rutile-structured TiO2 with Ti-site Sn substitution (3 in 8 f.u.), 1 SQS cell, stress = 0 by r2SCAN+rVV10 (remark: not checked against measurements) → energy relative to 0.625 rutile TiO2 + 0.375 rutile SnO2 81.7 meV per formula unit